Calculations on ZrTi2RuN4 (R3m) with PET-OMAD-S (machine-learned potential) (remark: without LO-TO splitting) yield a maximum zone-center phonon frequency (no LO-TO splitting) of 633 cm-1.